Simulation summary

rVV10 run on Na3ClI2 (space group #164) (remark: doubtful: it includes the strain energy of another functional's geometry) finished: enthalpy of formation = -1.68 eV atom⁻¹
PET-OMat-S (machine-learned potential) run on Ta2GeTe (space group #44) finished: enthalpy of formation = -0.04 eV atom⁻¹